wurtzite beryllium telluride [P6_3mc] (carriers: holes) was studied in PBEsol, with HSE06's band energies, where its hole mobility μ_h along the most favorable axis, calculated with full matrix elements equals 1000 cm²/(V s), its ab-plane hole mobility μ_h for tetragonal, trigonal or hexagonal symmetry equals 1000 cm²/(V s), its μ_p ∥ c (uniaxial crystal) equals 390 cm²/(V s), its weighted hole mobility μ(m*_DOS/m_e)^(3/2) equals 180 cm²/(V s), its momentum relaxation time τ_m for holes equals 180 fs and its thermopower magnitude at a hole density of 10¹⁸ cm⁻³ from the same model equals 320 μV/K.
Within PBEsol, with HSE06's band energies, ordered Mg0.25Hg0.5Cd0.25Ge0.5Si0.5P2 [P-4] (carriers: holes) is found to have a hole mobility μ_h along the most favorable axis, calculated with full matrix elements of 480 cm²/(V s), an ab-plane hole mobility μ_h for tetragonal, trigonal or hexagonal symmetry of 260 cm²/(V s), a μ_p ∥ c (uniaxial crystal) of 480 cm²/(V s), a weighted hole mobility μ(m*_DOS/m_e)^(3/2) of 84 cm²/(V s), a thermopower magnitude at a hole density of 10¹⁸ cm⁻³ from the same model of 340 μV/K and an acoustic-phonon contribution to the hole resistivity, to the nearest 5% of 10 %.
BeZnTe2 [I-42d] (carriers: holes) was studied in PBEsol, with HSE06's band energies, where its hole mobility μ_h along the most favorable axis, calculated with full matrix elements equals 220 cm²/(V s), its ab-plane hole mobility μ_h for tetragonal, trigonal or hexagonal symmetry equals 220 cm²/(V s), its μ_p ∥ c (uniaxial crystal) equals 220 cm²/(V s), its weighted hole mobility μ(m*_DOS/m_e)^(3/2) equals 120 cm²/(V s), its momentum relaxation time τ_m for holes equals 54 fs and its thermopower magnitude at a hole density of 10¹⁸ cm⁻³ from the same model equals 410 μV/K.